Computed values

- oxygen vacancy near the SiO₂/Si(001) interface, 1.3 Å into the amorphous SiO2 from interface 1, total charge 0, reaction: Si-Si + HF → Si-F + H-Si: RPBE (remark: one path at one site in one model; not checked against measurements) forward barrier 1.42 eV, reverse barrier 2.79 eV, reaction energy (final less initial state) -1.37 eV
- V_O near an interface of HfO₂/SiO₂/Si(110), 1.5 Å into the amorphous HfO2 from interface 2, the first interface of SiO2 with HfO2, total charge +1, reaction: H in the O vacancy → the vacancy + H on a nearby anion: r2SCAN (remark: one path at one site in one model; not checked against measurements) forward barrier 2.47 eV, reverse barrier 0.27 eV, reaction energy (final less initial state) 2.20 eV
- Si DB (back bonds: 2 Ge, 1 Si) near the HfO₂/SiO₂/Si₀.₇₅Ge₀.₂₅(001) interface (Si₀.₇₅Ge₀.₂₅ pseudomorphic to Si), 0.6 Å into the Si0.75Ge0.25 from interface 4, the lower (001) face of Si0.75Ge0.25 against SiO2, total charge 0, reaction: Si-F → bare Si + F in a nearby bond: r2SCAN (remark: one path at one site in one model; more than one step, with one saddle converged; not checked against measurements) forward barrier 2.38 eV, reverse barrier 0.65 eV
- a regular C-C bond near the interface of SiO2 on the polar faces of 4H-SiC (model 4), 1.1 Å into the 4H-SiC from interface 1, the Si face, (0001), of 4H-SiC against SiO2, total charge 0, reaction: C-C + H2S → C-SH + H-C: r2SCAN (remark: one path at one site in one model; an end point may not be fully relaxed; more than one step, with one saddle converged; not checked against measurements) forward barrier 3.05 eV
- threefold-coordinated Si atom bonded to one Ge, one O and one Si near the interface of SiO₂ with Si₀.₅Ge₀.₅(001) pseudomorphically strained to Si, 0.7 Å into the Si0.5Ge0.5 from interface 2, total charge 0, reaction: Si-H + HF → Si-F + H2: HSE06 (remark: one path at one site in one model; not checked against measurements) forward barrier 1.32 eV
- dangling bond on a silicon atom with two Si and one O nearest neighbors, in the vicinity of the Al₂O₃/Si(001) interface, 0.6 Å into the Si from interface 2, the lower (001) face of Si against Al2O3, total charge 0, reaction: Si• + HCl → Si-Cl + H: r2SCAN (remark: one path at one site in one model; the released atom ends up bonded, not free; an end point may not be fully relaxed; the climb out of an intermediate well exceeds this barrier; more than one step, with one saddle converged; the path dips below its start; not checked against measurements) forward barrier 0.17 eV
- oxygen vacancy near the a-ZrO₂/a-Al₂O₃ interface, 5.4 Å into the amorphous ZrO2 from interface 1, total charge +2, reaction: H in the O vacancy + H on a nearby anion → the vacancy + H2: HISS (remark: one path at one site in one model; not checked against measurements) forward barrier 0.63 eV, reverse barrier 0.61 eV, reaction energy (final less initial state) 0.02 eV
- oxygen vacancy near the a-Al₂O₃/a-SiO₂ interface, 6.1 Å into the amorphous SiO2 from interface 1, total charge 0, reaction: among the atoms of Si-Si + HF, a step that breaks F-H and forms Si-H and Si-F: HSE06 (remark: one path at one site in one model; a more direct path may be much lower; may include a change elsewhere in the stack; the reactants have a lower arrangement; not checked against measurements) forward barrier 0.02 eV
- an N dangling bond (backed by two Si) near the interface of nitrided SiO2 on Si0.75Ge0.25(110) strained to Si, 0.3 Å into the amorphous SiO2 from interface 2, total charge 0, reaction: N-H + H′2 → N-H′ + HH′: HSE06 (remark: one path at one site in one model; this method missed its lab check) forward barrier 3.19 eV, reverse barrier 3.19 eV, reaction energy (final less initial state) 0.00 eV
- N3≡Ga• dangling bond near the SiO₂/Al₀.₂₅Ga₀.₇₅N polar-face interfaces, 0.6 Å into the Al0.25Ga0.75N from interface 1, the metal face, (0001), of Al0.25Ga0.75N against SiO2, total charge 0, reaction: among the atoms of Ga• + H2S, a step that breaks Ga-O and S-H and forms Al-S, Ga-O and O-H: HISS (remark: one path at one site in one model; a more direct path may be much lower; more than one step, with one saddle converged; not checked against measurements) forward barrier 1.42 eV, reverse barrier 1.50 eV
- N3≡Ga• dangling bond near the SiO₂/GaN polar-face interfaces, 0.7 Å into the GaN from interface 1, the Ga face, (0001), of GaN against SiO2, total charge 0, reaction: Ga-H → bare Ga + H on a nearby anion: r2SCAN (remark: one path at one site in one model; more than one step, with one saddle converged; not checked against measurements) forward barrier 2.40 eV, reverse barrier 0.51 eV
- an N vacancy near the interface of Si3N4 on the polar faces of Al0.25Ga0.75N, 1.4 Å into the amorphous Si3N4 from interface 2, the N face, (000-1), of Al0.25Ga0.75N against Si3N4, total charge +1, reaction: the N vacancy + H2 → 2 H on its cations: r2SCAN (remark: one path at one site in one model; the bonds that change differ from those named; the reactants have a lower arrangement; not checked against measurements) forward barrier 0.69 eV, reaction energy (final less initial state) -0.46 eV